Simulation summary

[r²SCAN] Si(100)-(2×1), with one OH and one H on each dimer, and every OH on the same side of the row, recoil ejection of Si(OH) from the surface, kick along the outward normal to the group Si(OH) as a whole, which has 3 Si-Si bonds to the surface and whose Si lies 2.04 Å below the highest atom, 1.18 nm² cell at 0 K: mean length of its Si-Si bonds to the surface (before the kick) = 2.38 Å, Si-O bond length within the group (before the kick) = 1.67 Å, O-H bond length within the group (before the kick) = 0.96 Å, Σq_Bader of the group before the kick = 0.08 e